{"compound": "a-InGaZnO4", "system": "Ga atom (with a share of the trapped electrons; neighbours O at 1.87, 1.88 and 1.98 Å; nearest metal Ga at 2.53 Å; 1.46 Å from the defect) at an O vacancy (charge 0; the missing O was bonded to 2 Ga and 1 Zn; nearest metals Ga at 1.4 Å, Ga at 1.5 Å, Zn at 2.8 Å, In at 2.9 Å and In at 3.4 Å)", "method": "HSE06 ΔSCF on r2SCAN geometries", "remark": "not checked against measurements; a learned potential made the glass; includes a lasting rearrangement of the glass", "core-electron binding energy shift ΔCEBE of Ga 2p from the Ga mean in the defect-free film [eV]": -0.47}